Formula & Space group & Case & Functional & Result \\
\hline
ZrSnSSe3 & P3m1 & at 1 GPa & RS-DDH & calculated smallest direct gap 1.641 eV \\
Si$_{11}$Sn & Pmm2, #25 & keeping the GeSi$_{11}$ lattice & DFT (r2SCAN) & mean distance to the nearest neighbour 2.339 Å; mean distance from the Sn site to its 4 nearest neighbours 2.516 Å \\
AlMg$_{2}$NO$_{2}$ & Cmc2$_{1}$, #36 & - & hybrid DFT (HSE06) & calculated smallest direct gap 4.346 eV \\
CdS$_{4}$W & I4$_{1}$/a, #88 & - & DFT (r2SCAN) & calculated smallest direct gap 1.233 eV \\